First-principles data

vdW-DF2 run on ZnFe2MnN in No. 123, neutral Fe-on-Zn antisite defect, vs. pure elements, 30 atoms/cell (remark: doubtful: it includes the strain energy of another functional's geometry) finished: energy of formation = 0.6 eV
DFT (LDA) run on TiWMn4 in F-43m, neutral Ti vacancy, 24-atom cell, from the pure elements (remark: doubtful: it includes the strain energy of another functional's geometry) finished: energy of formation = 4.2 eV
optB88-vdW run on TiHf2CN2 in No. 164, neutral N-on-C antisite defect, vs. pure elements, 24 atoms/cell (remark: doubtful: it includes the strain energy of another functional's geometry) finished: energy of formation = -2.0 eV
DFT (LDA) run on Sn4ZrS2Se8 in No. 156, neutral Se vacancy (site 5 of 8), vs. pure elements, 45 atoms/cell (remark: doubtful: it includes the strain energy of another functional's geometry) finished: energy of formation = 1.2 eV
DFT (r2SCAN) run on IrGe2 in C2/m, neutral Ir-on-Ge antisite (5-fold site), 36-atom cell, Ge-rich finished: energy of formation = 2.1 eV
DFT (r2SCAN) run on Sn3Zr5N in No. 193, neutral Zr vacancy (17-fold site), vs. pure elements, 36 atoms/cell finished: energy of formation = 3.2 eV
OFR2 run on Ni2Cu4Al9 in P-3m1, neutral Ni interstitial, 45-atom cell, from the pure elements (remark: doubtful: it includes the strain energy of another functional's geometry) finished: energy of formation = -0.9 eV
DFT (LDA) run on ordered Mg0.375Cd0.625S0.75Se0.25 in No. 8, neutral Li interstitial, vs. pure elements, 32 atoms/cell (remark: doubtful: it includes the strain energy of another functional's geometry) finished: energy of formation = -0.1 eV
DFT (r2SCAN) run on Cr3Se8 in R-3, neutral Se-on-Cr antisite, 33-atom cell, Se-rich (remark: doubtful: it includes the strain energy of another functional's geometry) finished: energy of formation = 2.0 eV
MACE-MPA-0 (machine-learned potential) run on InV4Nb in No. 216, neutral vanadium-on-In antisite defect, vs. pure elements, 24 atoms/cell finished: energy of formation = 0.0 eV
DFT-PBEsol run on SnGa2Co2 in No. 164, neutral Ga-on-Co antisite defect, vs. pure elements, 30 atoms/cell finished: energy of formation = 0.6 eV
r2SCAN+SOC run on SnPd14Zr in No. 123, neutral Pd vacancy (site 4 of 5), vs. pure elements, 32 atoms/cell (remark: doubtful: it includes the strain energy of another functional's geometry) finished: energy of formation = 1.1 eV
DFT (r2SCAN) run on CoPt5 in Amm2, neutral Pt vacancy (site 1 of 5), 36-atom cell, Co-rich finished: energy of formation = 1.0 eV
PET-OMAD-S (machine-learned potential) run on GaPd12Sb3 in No. 123, neutral Pd-on-Sb antisite defect (site 2 of 2), vs. pure elements, 32 atoms/cell finished: energy of formation = 1.3 eV
r2SCAN+D4 run on AgNa2SbCl6 in No. 146, neutral Na vacancy (site 1 of 2), vs. pure elements, 40 atoms/cell finished: energy of formation = 3.8 eV
r2SCAN+D4 run on ordered Hg0.5Zn0.5C2N2S2 in No. 1, neutral C-on-N antisite defect, vs. pure elements, 28 atoms/cell finished: energy of formation = 3.3 eV
SevenNet-l3i5 (machine-learned potential) run on Mo4Nb3 in No. 160, neutral Nb vacancy (site 2 of 3), 28-atom supercell, Mo-rich conditions finished: energy of formation = 2.4 eV
DFT (r2SCAN) run on Nb2Ru3Ni3Al4 in P1, neutral Al vacancy (next to 5 Al, 1 Nb, 4 Ni and 4 Ru), 36-atom cell, from the pure elements finished: energy of formation = 2.8 eV
r2SCAN+D3(BJ)+SOC run on Ga2InAs3 in No. 115, neutral In-on-Ga antisite defect (site 2 of 3), vs. pure elements, 24 atoms/cell (remark: doubtful: it includes the strain energy of another functional's geometry) finished: energy of formation = 0.2 eV
TM run on YAg7Al5 in C2, neutral Ag-on-Al antisite (site 3 of 3), 26-atom cell, from the pure elements (remark: doubtful: it includes the strain energy of another functional's geometry) finished: energy of formation = 0.3 eV
BLYP run on ZnVSrF6 in No. 149, neutral F vacancy, vs. pure elements, 27 atoms/cell (remark: doubtful: it includes the strain energy of another functional's geometry) finished: energy of formation = 4.7 eV
r2SCAN+SOC run on BiZnTi6 in No. 200, neutral Bi-on-Zn antisite defect, vs. pure elements, 32 atoms/cell finished: energy of formation = -0.1 eV
MACE-MPA-0 (machine-learned potential) run on In2Ag2GeO6 in No. 12, neutral O vacancy (4-fold site), vs. pure elements, 33 atoms/cell finished: energy of formation = 3.6 eV
OFR2 run on Sc6GeSe2S3 in No. 12, neutral Sc self-interstitial, vs. pure elements, 36 atoms/cell (remark: doubtful: it includes the strain energy of another functional's geometry) finished: energy of formation = 4.2 eV